According to r2SCAN+U, CoTaNb2O5 (Amm2, #38) has a bulk elastic modulus of 209 GPa. At the r²SCAN level, AgZnScTe3 (R3m, #160) shows a bulk elastic modulus of 50 GPa. According to r²SCAN, CuHgZnGaTe4 (I-4, #82) has a bulk elastic modulus of 49 GPa. At the r²SCAN level, Pd2ThS4 (I41/a, #88) shows a bulk elastic modulus of 101 GPa.